Q: What does PBE+D3(BJ) give for AuGaCl4 (space group C2/m) (under 1 GPa pressure)?
A: The longest Cl–X distance (X = first-shell neighbor) is 2.437 angstrom and the volume strain ε_V is -5.567 %.

Task: estimate the MACE-MPA-0 (machine-learned potential) result for ScInGa2O6 (space group Cm) (remark: without LO-TO splitting).
Answer: highest-frequency Γ mode without LO–TO splitting 680 1/cm